DFT results

Crystal & Symmetry & System & Theory & (1-/1+) charge transition level above the VBM [eV] & (1-/1+) charge transition level below the CBM [eV] \\
\hline
Sr$_6$Y$_2$Ga$_4$O$_{15}$ (strontium yttrium gallium oxide) & C2 & $\mathrm{H_{i}}$ & r2SCAN with HSE06 band edges & 3.69 & 1.55 \\